{"compound": "Ge2SnTe3", "space_group": "No. 164", "method": "GGA-PBE", "remark": "doubtful: the gap is so narrow that the bands may be inverted", "conduction-band effective mass [m0]": 0.08}